Calculated properties

At the r2SCAN level, triclinic Hf3Sc4O12 (space group #2) shows a modulus of rigidity of 82 GPa and an elastic modulus (E) of 217 GPa.
At the r2SCAN level, hexagonal NbZr2C3 (space group #194) shows a modulus of rigidity of 149 GPa and an elastic modulus (E) of 374 GPa.
At the r2SCAN level, cubic Re2WTa (space group #225) shows a modulus of rigidity of 161 GPa and an elastic modulus (E) of 415 GPa.
According to r2SCAN, hexagonal Ti4SiN3 (space group #194) has a modulus of rigidity of 151 GPa and an elastic modulus (E) of 371 GPa.
At the LDA level, cubic Cu6GeAs (space group #225) shows a modulus of rigidity of 47 GPa and an elastic modulus (E) of 128 GPa.
According to r2SCAN, Hf3Ti2TaN6 (space group C2/m) has a modulus of rigidity of 174 GPa and an elastic modulus (E) of 436 GPa.
At the r2SCAN level, Au4Cd3Zn (space group P4/mmm) shows a modulus of rigidity of 18 GPa and an elastic modulus (E) of 51 GPa.
At the r2SCAN level, orthorhombic SnB4S7 (space group #31) shows a modulus of rigidity of 53 GPa and an elastic modulus (E) of 123 GPa.